Calculated properties

Task: estimate the vdW-DF3-opt1 result for the (001) facet of TiTa in P4/nmm, #129 (film thickness 6.4 Å).
Answer: E_vac − E_F 3.49 eV

Task: estimate the WC result for the (010) surface of NiCu2Al2 in Cm (5.3 Å film).
Answer: E_vac − E_F 4.25 eV